Simulation summary

[PBEsol] RbK4AuSb2 (space group R-3m) (remark: doubtful): one-third of the trace of the high-frequency dielectric tensor = 7.009, directionally averaged long-wavelength refractive index = 2.647